First-principles data

r2SCAN ΔSCF predicts that antisite Si on the N sublattice complexed with an interstitial O atom (Si_N–O_i) in β-silicon nitride (charge -3, on the N site with 3 Si at 1.73 to 1.74 Å, atom: N with 3 Si at 1.67 to 1.88 Å, 2.8 Å from the defect) (remark: such values missed their lab check) has a N 1s XPS chemical shift vs. the equivalent site in the defect-free crystal of -2.64 eV, a N 1s binding energy minus its site-averaged value in the defect-free lattice of -2.54 eV, an initial-state term of ΔEB(N 1s) (defective minus perfect crystal, same site) of -2.28 eV and a screening contribution to the N 1s binding-energy shift with respect to the corresponding site in the pristine crystal of -0.36 eV. HSE06 ΔSCF on r2SCAN+rVV10 geometries gives an N atom (in C8H26N4Sn; bonded to H, 2 C and Sn; donating an H bond to O) of reacted Sn(NMe2)4 (turned into C8H26N4Sn (with H2 from the slab, on O)) on (0001) face of low quartz (α-SiO2), terminated by geminal silanols at 9.7 per nm² (adsorption density 0.70 nm⁻²) (remark: not checked against measurements; other products may be lower) a N 1s core-level shift (CLS) referenced to N with 2 C and one Sn as bonded neighbors in the isolated Sn(NMe2)4 molecule of 2.13 eV.